The reaction MoOCl4 → MoOCl4 (which only trades Cl with the surface, and is left with no bond to it) on 2×1-reconstructed Si(100) with both atoms of each dimer terminated by one Cl apiece (1.18 nm² slab cell, gas phase at 10 Pa) was studied in transition-state theory on rev-vdW-DF2//r2SCAN+rVV10 (remark: this method missed its lab check on sticking probabilities; a product has no bond to the surface, and might desorb; the saddle covers only part of the step), where its log10 of the reverse rate constant in s⁻¹ (250 °C) equals 3.8. Within rev-vdW-DF2//r2SCAN+rVV10, the reaction Hf(NMe2)4 → C8H23HfN4* + H* (by C-H scission; Hf(NMe2)4 = tetrakis(dimethylamido)hafnium) at a full inhibitor layer of isopropanol (bound by iPrOH → C3H7O* + ½ H2; 3.4 per nm²) on clean (111) facet of Cu (surface cell area 1.48 nm²) (remark: not checked against measurements) is found to have a transition-state energy (relative to the separated reactants) of 0.77 eV, an activation barrier (from the adsorbed state) of 1.24 eV and a reaction energy (from the separated reactants to the adsorbed products) of 0.69 eV. The reaction O-H* + HfCl4 → O-HfCl3* + HCl at a full inhibitor layer of aniline (bound by aniline + OH* → C6H6N* + H2O; 4.6 per nm²), less one molecule per cell, on hydroxylated monoclinic HfO₂(1̄11) surface with 2.3 terminal and 2.3 bridging OH groups per nm² (1.31 nm² slab cell, gas phase at 10 Pa) was studied in transition-state theory on optB88-vdW//r2SCAN+rVV10 (remark: not checked against measurements; with estimated vibrations), where its log10 of the net rate per site in s⁻¹, ignoring competing reactions (150 °C) equals -5.6, its log10 of the net rate per site in s⁻¹, ignoring competing reactions (250 °C) equals -4.8 and its log10 of the net rate per site in s⁻¹, ignoring competing reactions (350 °C) equals -4.2. Within transition-state theory on r2SCAN+rVV10, the reaction RuO4 → RuO3* + O* at a full inhibitor layer of butyltrihydroxysilane (bound by Si(nBu)(OH)3 → SiC4H11O3* + ½ H2; 5.1 per nm²) on clean (0001) facet of Ru (1.57 nm² slab cell, gas phase at 10 Pa) (remark: not checked against measurements; from a constrained structure, not a true saddle; other bonds change too; with estimated vibrations) is found to have a log10 of the reverse rate constant in s⁻¹ (250 °C) of 0.4. Dimethylbis(methylcyclopentadienyl)hafnium adsorbed on a full inhibitor layer of butanethiol (bound by BuSH → C4H9S* + ½ H2; 6.1 per nm²), less one molecule per cell, on bare W(110) (1.48 nm² cell) was studied in optB88-vdW//r2SCAN+rVV10 (remark: not checked against measurements; the reference layer relaxed to a lower form), where its molecular adsorption energy (negative if bound) equals -0.91 eV. Within r2SCAN+rVV10, the reaction [C6H6N]* + Si2Cl6 → Cl* + [C6H6N]Si(SiCl3)Cl2 at a full inhibitor layer of aniline (bound by aniline → C6H6N* + ½ H2; 4.5 per nm²) on bare TiN(100) (1.78 nm² cell) is found to have a reacting Si-N distance at the transition state of 2.56 Å, a reacting Cl-Ti distance at the transition state of 3.14 Å and a reacting Si-Cl distance at the transition state of 2.12 Å. The reaction C10H23Si* + H2 → C10H24Si + H* at a full inhibitor layer of (dimethylamino)dimethyl(octyl)silane (bound by SiMe2(nOct)(NMe2) + H* → SiC10H23* + C2H7N; 2.7 per nm²) on amorphous Al₂O₃ surface bearing 7.2 OH groups per nm² (1.11 nm² slab cell, gas phase at 10 Pa) was studied in transition-state theory on HSE06-D3(BJ)//r2SCAN+rVV10 (remark: r2SCAN+rVV10 missed its lab check on layers' densities and losses; a lower path may exist; crowded by its periodic images; includes a surface proton's move; one patch of a glass that a learned potential made; other bonds change too; the slab has a lower form; with estimated vibrations), where its log10 of the rate constant of the reaction from the adsorbed state in s⁻¹ (250 °C) equals -11.2. The reaction Si-H* + HfCp(NMe2)3 → Si-NMe2* + HfH(C5H5)(NMe2)2 (HfCp(NMe2)3 = (cyclopentadienyl)tris(dimethylamido)hafnium) on SiC (4H polytype, (0001) surface, one H bound to each top Si) (surface cell area 0.98 nm²) was studied in r2SCAN+rVV10 (remark: this method missed its lab check on barriers; on the hexagonally stacked one of this polytype's two terraces), where its activation barrier (from the adsorbed state) equals 2.83 eV and its transition-state energy (relative to the separated reactants) equals 2.23 eV. The reaction MoOCl4* + H2 → MoHCl4(OH)* on amorphous MoO3 with 4.1 OH per nm² (a model of molybdenum's native oxide), carrying the product of O-H* + MoCl5 → O-MoCl4* + HCl (with that O pulled off the surface) (1.46 nm² cell, gas at 10 Pa) was studied in transition-state theory on rev-vdW-DF2//r2SCAN+rVV10 (remark: not checked against measurements; from a constrained structure, not a true saddle; one patch of a glass that a learned potential made; the precursor's own reaction is doubtful; the product can fall back, so it assumes a further step that takes 1 s; with estimated vibrations), where its log10 of the net rate per site in s⁻¹, ignoring competing reactions (150 °C) equals -22.1, its log10 of the net rate per site in s⁻¹, ignoring competing reactions (250 °C) equals -19.8, its log10 of the net rate per site in s⁻¹, ignoring competing reactions (350 °C) equals -18.2 and its log10 of the net rate per site in s⁻¹, ignoring competing reactions (450 °C) equals -17.1. Within transition-state theory on rev-vdW-DF2//r2SCAN+rVV10, the reaction Ru(tmm)(CO)3 → RuC6H6O2* + CO* (Ru(tmm)(CO)3 = tricarbonyl(trimethylenemethane)ruthenium) at a full inhibitor layer of (dimethylamino)trimethylsilane (bound by SiMe3(NMe2) → SiC3H9* + C2H6N*; 1.1 per nm²), less one molecule per cell, on molybdenum (110) surface with an ordered (2×1) oxygen adlayer in three-fold hollows at half-monolayer coverage (1.82 nm² slab cell, gas phase at 10 Pa) (remark: not checked against measurements; from a constrained structure, not a true saddle; the product can fall back, so it assumes a further step that takes 1 s; with estimated vibrations) is found to have a log10 of the net rate per site in s⁻¹, ignoring competing reactions (150 °C) of -9.0, a log10 of the net rate per site in s⁻¹, ignoring competing reactions (250 °C) of -10.2 and a log10 of the net rate per site in s⁻¹, ignoring competing reactions (350 °C) of -11.0. Within transition-state theory on optB88-vdW//r2SCAN+rVV10, the reaction [C8H17O3P]H* + MoCl5 → [C8H17O3P]MoCl4* + HCl at a full inhibitor layer of octylphosphonic acid (bound by OctPO3H2 + OH* → PC8H18O3* + H2O; 4.1 per nm²) on amorphous SiO₂ surface bearing 4.1 OH groups per nm² (1.45 nm² slab cell, gas phase at 10 Pa) (remark: not checked against measurements; a higher saddle may lie on the way; no saddle was found; one patch of a glass that a learned potential made; the products lie above the transition state; the slab has a lower form; with estimated vibrations) is found to have a log10 of the reaction probability per collision (400 °C) of -10.3. Within optB88-vdW//r2SCAN+rVV10, (cyclopentadienyl)tris(dimethylamido)hafnium adsorbed on clean NiAl(110) (surface cell area 0.92 nm²) (remark: not checked against measurements; crowded by its periodic images) is found to have a molecular adsorption energy (negative if bound) of -1.45 eV. The reaction C4H12NOSi* + H2 → C4H13NOSi + H* at a full inhibitor layer of bis(dimethylamino)dimethylsilane (bound by SiMe2(NMe2)2 + H* → SiC4H12N* + C2H7N; 2.8 per nm²) on model of the native oxide film on cobalt, wurtzite CoO(0001) with bridging OH at a surface density of 5.7 nm⁻² (surface cell area 1.40 nm²) was studied in rev-vdW-DF2//r2SCAN+rVV10 (remark: r2SCAN+rVV10 missed its lab check on layers' densities and losses; this method nearly closes the oxide's gap), where its activation barrier (from the adsorbed state) equals 0.60 eV, its transition-state energy (relative to the separated reactants) equals 0.54 eV, its reaction energy (from the separated reactants to the adsorbed products) equals 0.44 eV, its reaction energy (from the separated reactants to the separated products) equals 0.94 eV and its desorption energy of the gaseous product equals 0.50 eV. Within transition-state theory on HSE06-D3(BJ)//r2SCAN+rVV10, H2 adsorbed on O-MoOCl₃*-bearing amorphous WO₃ surface (4.1 OH per nm², representing native WOx) formed by O-H* + MoOCl₄ → O-MoOCl₃* + HCl (1.46 nm² slab cell, gas phase at 10 Pa) (remark: not checked against measurements; one patch of a glass that a learned potential made; the precursor's own reaction is doubtful; the reference surface relaxed to a lower form) is found to have a log10 of the equilibrium fractional coverage by the intact molecule, ignoring reactions (250 °C) of -7.3. Within transition-state theory on optB88-vdW//r2SCAN+rVV10, the reaction N-H* + Ru(EtCp)2 → N-Ru(EtCp)* + EtCpH (Ru(EtCp)2 = bis(ethylcyclopentadienyl)ruthenium) at a full inhibitor layer of phenol (bound by phenol → C6H5O* + H*; 1.7 per nm²), less one molecule per cell, on a-Si₃N₄ with an areal density of 4.3 per nm² for NH₂ and 4.3 per nm² for NH (1.16 nm² slab cell, gas phase at 10 Pa) (remark: not checked against measurements; its edge-sharing tetrahedra may be unusually reactive; one patch of a glass that a learned potential made; the slab has a lower form; with estimated vibrations) is found to have a Arrhenius activation energy of desorption of the gaseous product (250 °C) of 1.43 eV and a log10 of the rate constant of desorption of the gaseous product in s⁻¹ (250 °C) of 4.6.